{"compound": "α-cristobalite SiO2(101) surface with 4.9 single silanol groups per nm²", "system": "band of the Si-O stretch of OH bonded to Si (mixed with the motion of the slab's own bonds; the higher in wavenumber of 2 such; one mode per cell) at the reacting site after the step Mg-O-H* + HfCl4 → Mg-O-HfCl3* + HCl (earlier: MgCp2 binds at O-H and loses Cp as CpH, then H2O replaces the grafted group's Cp with OH, releasing CpH), 1.6 nm² cell", "method": "rev-vdW-DF2", "remark": "the product may have lower forms", "mean bond distance of the stretching bonds [Å]": 1.628}